V7Mo2(100) surface (C2/m), 13.5 Å film; DFT (r2SCAN); average nearest-neighbor distance ⟨dNN⟩: 2.528 Å; slab thickness between the outermost nuclei: 11.79 Å; minimum interatomic distance: 2.459 Å
IrRh3 (Pmmm), (110) surface, 8.8 Å film; r2SCAN+SOC (remark: doubtful); density of electronic states g(E) within roughly 0.2 eV on either side of the Fermi level: 1.355 states/eV per atom
SnGe (P-4m2), P substituting for Ge (next to 2 Ge and 2 Sn), 1 in 16; DFT (r2SCAN) (remark: doubtful); substitution energy: 0.3 eV
AgBSe2 (P-1); GW (G₀W₀@r2SCAN); computed minimum direct band gap: 2.125 eV
Ca3PdCu(010) surface (P2_1/m), 4.2 Å film; hybrid DFT (HSE06) (remark: doubtful: it includes the strain energy of another functional's geometry); surface energy per unit area: 0.6 J/m2
La5Ti2O12 (C2/m); DFT (PBEsol); density of electronic states g(E) within roughly 0.4 eV on either side of the Fermi level: 0.748 states/eV per atom
ZrCuGe (P4/nmm), platinum incorporated on the copper sublattice (Pt_Cu), 1 in 8; hybrid DFT (HSE06); density of electronic states g(E) within roughly 0.4 eV on either side of the Fermi level: 0.319 states/eV per atom
Yb3InC (Pm-3m), Sn substituting for In, 1 in 8; MACE-MPA-0 (machine-learned potential); substitution energy: -1.1 eV
CdHgAsBr (Pmma); HSE06+D3; average volume per atom: 32 Å3/atom
HfSnPtS6 (P312), two-dimensional crystal, 4 layers; rVV10; cleavage energy: 0.4 J/m2
VNiP (P-62m), Cu substituting for Ni, 1 in 9; DFT (PBEsol); substitution energy: 1.2 eV
MgCd2SSe2(010) surface (Cmc2_1), 10.9 Å film; PBEsol+D3; VBM depth below vacuum: 5.9 eV
Cd7HgSe7Te (P3m1), neutral Se vacancy (site 5 of 7), 48-atom cell; DFT (r2SCAN); mean radial displacement of the defect's first coordination shell (positive outward): -0.457 Å; maximum host-atom displacement Δr_max: 0.856 Å
Na3GaF6 (R-3), neutral Na vacancy (site 1 of 2), 30-atom cell, from the pure elements; DFT (PBEsol); E_form: 6.3 eV
FrYO2 (P6_3/mmc); hybrid DFT (HSE06); enthalpy of formation: -2.6 eV atom⁻¹
AgAu3O6 (P1); hybrid DFT (HSE06); average bond length from Au to its 4 closest atoms: 1.999 Å
Co2Pt2NiAl, (010) film, about 7 Å thick (on the ordered crystal's own axes); hybrid DFT (HSE06) (remark: doubtful); E_vac − EF: 4.6 eV
RuCo2Al(110) surface (Fm-3m), 4.1 Å film; hybrid DFT (HSE06); density of electronic states g(E) within roughly 0.2 eV on either side of the Fermi level: 0.566 states/eV per atom; degree of spin polarisation around EF: -32.75 %; largest atomic spin magnetic moment: 2.012 μ_B
L10 AuCu (P4/mmm), Cd substituting for Au, 1 in 16; optB88-vdW (remark: doubtful: it includes the strain energy of another functional's geometry); substitution energy: 0.1 eV
Ca5Zn2Al (Fmmm); DFT (r2SCAN); length of lattice vector a: 11.20 Å; lattice constant b: 11.20 Å; c: 15.22 Å
BaRh2Ge2(101) surface (I4/mmm), 11.8 Å film; DFT-LDA; E_vac − EF: 4.4 eV
Pt2NiIn4(10-11) surface (R-3m), 7.2 Å film; DFT (r2SCAN); E_vac − EF: 4.2 eV
Fe2Pd8Ag (C2/m); HSE12; computed VBM–CBM gap: 0.0 eV
ordered CdS0.75Te0.25(11-20) surface (R3m), 10.6 Å film; DFT (r2SCAN); VBM depth below vacuum: 5.7 eV